First-principles data

When fcc Ir(100) with one adsorbed S atom per cell (118 Å² surface cell) is calculated with PBEsol+SOC + Boltzmann transport (remark: the same calculation in r2SCAN missed its lab check), the diffuseness 1 - p of electron scattering (share of drift momentum lost, 0 if specular) is 0.479, the added resistivity times thickness per surface of a thick film is 3.68 μΩ cm nm, the diffuse-scattering cross-section per defect is 24.8 Å² and the rise in resistivity times thickness over the clean surface's, scaled to one defect per nm² is 1.91 μΩ cm nm. We ran r2SCAN on nickel antimony sulfide (NiSbS) [P2_13, cubic] (relaxed using the r2SCAN functional) and found that its product ρλ of resistivity and mean free path (constant mean free path) is 28.7 ×10⁻¹⁶ Ω m².